Th₂CO₂ (P-3m1) by r²SCAN => volume per atom 17 Å^3/atom
PdTe5 (P-3m1) by r²SCAN => formation enthalpy -0.1 eV/atom